DFT results

When Ge_Si^{0} in C3Ge3Si2 (#42) (64-atom cell, from the pure elements) is calculated with MACE-MPA-0 (machine-learned potential), the formation energy is 0.71 eV.
When Ag_Zn^{0} in Ag3LaZn2 (#191) (36-atom cell, from the pure elements) is calculated with r2SCAN+SOC (remark: doubtful: it includes the strain energy of another functional's geometry), the formation energy is 0.34 eV.
When As5B4Ga (#44) is calculated with PBEsol+D3(BJ), the calculated band gap is 0.36 eV.
We ran r2SCAN+rVV10 on Se3Sn3Te (#11) (remark: doubtful: it includes the strain energy of another functional's geometry) and found that its formation energy is -0.34 eV per atom.